PET-MAD-S 1.6 (machine-learned potential) predicts that the IrPd3(100) surface (I4/mmm) (5.8 Å film) has a surface energy of 2.04 J/m². r2SCAN predicts that the point defect Ca_Sn in L12 Pd3Sn (Pm-3m) (1 in 8) has a substitution energy of -0.06 eV.